DFT results

NiRhPdGa in F-43m, cubic was studied in RPA@PBEsol (remark: doubtful: it includes the strain energy of another functional's geometry), where its formation energy equals -0.42 eV per atom.

Within LDA, YNaO2 in P6_3/mmc, hexagonal is found to have a formation energy of -3.00 eV per atom.

WV2S4Se2 in P-6m2, hexagonal was studied in r2SCAN+D3(BJ), where its formation energy equals -0.92 eV per atom.

Within HSE06, Ag2Sb2MnSe6 in C2/m, monoclinic is found to have a formation energy of -0.32 eV per atom.

Within HSE06, TiFePt2 in I4/mmm, tetragonal is found to have a formation energy of -0.92 eV per atom.

LaRuIrAsP in C2221 was studied in HSE06 (remark: doubtful: it includes the strain energy of another functional's geometry), where its formation energy equals -1.08 eV per atom.

YLuK2F8 in P4/mmm, tetragonal was studied in PBEsol, where its formation energy equals -3.67 eV per atom.

BaSrHf2O6 in R3m, rhombohedral was studied in HSE06 (remark: doubtful: it includes the strain energy of another functional's geometry), where its formation energy equals -3.54 eV per atom.

ordered Zr0.375Ti0.625Si in Pm, monoclinic was studied in PET-MAD-S 1.6 (machine-learned potential), where its formation energy equals -0.85 eV per atom.

Within PBEsol, La2HfRh4Si3 in P-4m2, tetragonal is found to have a formation energy of -1.03 eV per atom.

Experiment gives WC (α, P-6m2) a formation enthalpy of -9.67 kcal/mol (298.15 K). Within MACE-MPA-0 (machine-learned potential), WC in I4_1/amd, tetragonal is found to have a formation energy of 0.29 eV per atom.

Within PBEsol, La4AlGa3O12 in P-1 is found to have a formation energy of -2.93 eV per atom.

Within HSE06, Cd2Be3Te5 in I-4m2, tetragonal is found to have a formation energy of -0.47 eV per atom.

Within HSE06+D3(BJ), InAs7O12 in P1, triclinic (remark: doubtful: it includes the strain energy of another functional's geometry) is found to have a formation energy of -1.15 eV per atom.

Within RPA@r2SCAN, ZrMoCrN3 in Imm2, orthorhombic (remark: doubtful: it includes the strain energy of another functional's geometry) is found to have a formation energy of -0.64 eV per atom.

Pt4PdNi5 in P4/mmm, tetragonal was studied in r²SCAN, where its formation energy equals -0.10 eV per atom.

Within r²SCAN, Zn7S5SeTe in R3m, rhombohedral is found to have a formation energy of -0.56 eV per atom.

Within r²SCAN, Mg2Ti3GaO8 in R-3m, rhombohedral is found to have a formation energy of -2.93 eV per atom.

Li2Al2SeS3 in Amm2, orthorhombic (P1 site ordering, fraction of unlike pairs = 50%) was studied in BLYP (remark: doubtful: it includes the strain energy of another functional's geometry), where its formation energy equals -1.28 eV per atom.

Ti3S4Se2 in P3m1 was studied in PET-OMAD-S (machine-learned potential) (remark: doubtful: it includes the strain energy of another functional's geometry), where its formation energy equals -1.14 eV per atom.

Na2Hg2AsP in P-4m2, tetragonal was studied in PET-OMAD-S (machine-learned potential), where its formation energy equals -0.19 eV per atom.

Within HSE06, La2Rh in R-3m, rhombohedral (remark: doubtful: it includes the strain energy of another functional's geometry) is found to have a formation energy of -0.68 eV per atom.

ScInS2 in R-3m, rhombohedral was studied in PET-MAD-S 1.6 (machine-learned potential), where its formation energy equals -1.53 eV per atom.

Within r2SCAN+SOC, Rh3Cu2 in R-3m, rhombohedral is found to have a formation energy of 0.04 eV per atom.